crystal; space group; case; theory; remark; result
hexagonal potassium phosphide (K3P); P63/mmc, no. 194; (0001)-oriented surface, slab thickness = 15.2 Å; DFT (PBEsol); doubtful: it includes the strain energy of another functional's geometry; surface energy 0.2 J/m2
Hf4Co7Ge6; Im-3m; Nb substituting for Hf, 12.5% Nb; DFT (PBE); -; "density of states within about 0.4 eV of the Fermi level 0.539 states/eV per atom; spin polarisation near the Fermi level 6.57 %; net spin moment of the cell 1.892 μB; largest spin moment on one atom 0.261 μB"
Al2SeS; -; neutral Se vacancy in a sheet, 36-atom cell; HSE03; doubtful; electron affinity 4.2 eV
monoclinic HfTiSi2Ge2; P2, no. 3; -; PET-OMat-S (machine-learned potential); -; formation energy -0.4 eV/atom